Simulation summary

Within optB88-vdW//rev-vdW-DF2, cyclo[CH(CH3)CH2CH2CH2CH2] adsorbed on Al-terminated D023-ZrAl3(110) (remark: the same calculation in rev-vdW-DF2 missed its lab check on binding energies) is found to have a harmonic ΔG_ads at 200 °C, 10 Pa of 0.59 eV, a harmonic ΔG_ads at 300 °C, 10 Pa of 0.83 eV and a harmonic ΔG_ads at 400 °C, 10 Pa of 1.06 eV. Al(CH2CHCH2)(CH3)2 on Al-terminated NiAl(100) was studied in r2SCAN+rVV10//rev-vdW-DF2 (remark: the same calculation in rev-vdW-DF2 missed its lab check on binding energies), where its harmonic ΔG_ads at 200 °C, 10 Pa equals -1.33 eV, its harmonic ΔG_ads at 300 °C, 10 Pa equals -1.02 eV and its harmonic ΔG_ads at 400 °C, 10 Pa equals -0.71 eV. C2H2 adsorbed on Al/Cu-terminated η2-CuAl(001) (axes b < c < a) was studied in rev-vdW-DF2 (remark: this method missed its lab check on binding energies), where its harmonic ΔG_ads at 200 °C, 10 Pa equals -0.84 eV, its harmonic ΔG_ads at 300 °C, 10 Pa equals -0.59 eV and its harmonic ΔG_ads at 400 °C, 10 Pa equals -0.34 eV. SiF2* on Ir(100) was studied in rev-vdW-DF2 (remark: this method missed its lab check on binding energies), where its harmonic ΔG_ads at 200 °C, 10 Pa equals -2.06 eV, its harmonic ΔG_ads at 300 °C, 10 Pa equals -1.81 eV and its harmonic ΔG_ads at 400 °C, 10 Pa equals -1.56 eV. AlCp adsorbed on Al/Cu-terminated θ-CuAl2(101) was studied in r2SCAN+rVV10//rev-vdW-DF2 (remark: the same calculation in rev-vdW-DF2 missed its lab check on binding energies), where its harmonic ΔG_ads at 200 °C, 10 Pa equals -0.80 eV, its harmonic ΔG_ads at 300 °C, 10 Pa equals -0.57 eV and its harmonic ΔG_ads at 400 °C, 10 Pa equals -0.34 eV. Within RPBE//rev-vdW-DF2, NiCp(NO) adsorbed on Al-terminated Ni2Al3(10-11) (remark: the same calculation in rev-vdW-DF2 missed its lab check on binding energies; some starts fell apart, so it may be short-lived) is found to have a harmonic ΔG_ads at 200 °C, 10 Pa of -0.61 eV, a harmonic ΔG_ads at 300 °C, 10 Pa of -0.34 eV and a harmonic ΔG_ads at 400 °C, 10 Pa of -0.07 eV. Within rev-vdW-DF2, C2H2* on Rh(100) (remark: this method missed its lab check on binding energies) is found to have a harmonic ΔG_ads at 200 °C, 10 Pa of -2.11 eV, a harmonic ΔG_ads at 300 °C, 10 Pa of -1.85 eV and a harmonic ΔG_ads at 400 °C, 10 Pa of -1.60 eV. the CH3 adsorbate on the Al/Ru-terminated RuAl(110) facet was studied in RPBE//rev-vdW-DF2 (remark: the same calculation in rev-vdW-DF2 missed its lab check on binding energies), where its harmonic ΔG_ads at 200 °C, 10 Pa equals -0.37 eV, its harmonic ΔG_ads at 300 °C, 10 Pa equals -0.12 eV and its harmonic ΔG_ads at 400 °C, 10 Pa equals 0.12 eV. Within r2SCAN+rVV10//rev-vdW-DF2, PH3 adsorbed on Si-terminated Mo5Si3(110) (remark: the same calculation in rev-vdW-DF2 missed its lab check on binding energies) is found to have a harmonic ΔG_ads at 200 °C, 10 Pa of -0.32 eV, a harmonic ΔG_ads at 300 °C, 10 Pa of -0.08 eV and a harmonic ΔG_ads at 400 °C, 10 Pa of 0.17 eV. Within optB88-vdW//rev-vdW-DF2, the SiCl2F2 adsorbate on the Si/Ti-terminated Ti5Si3(0001) facet (remark: the same calculation in rev-vdW-DF2 missed its lab check on binding energies; the program warned about an electronic state) is found to have a harmonic ΔG_ads at 200 °C, 10 Pa of -0.90 eV, a harmonic ΔG_ads at 300 °C, 10 Pa of -0.64 eV and a harmonic ΔG_ads at 400 °C, 10 Pa of -0.39 eV. SiH3Br adsorbed on Si/Ti-terminated C54-TiSi2(131) (axes a < b < c) was studied in RPBE//rev-vdW-DF2 (remark: the same calculation in rev-vdW-DF2 missed its lab check on binding energies; some starts fell apart, so it may be short-lived), where its harmonic ΔG_ads at 200 °C, 10 Pa equals 0.45 eV, its harmonic ΔG_ads at 300 °C, 10 Pa equals 0.70 eV and its harmonic ΔG_ads at 400 °C, 10 Pa equals 0.94 eV.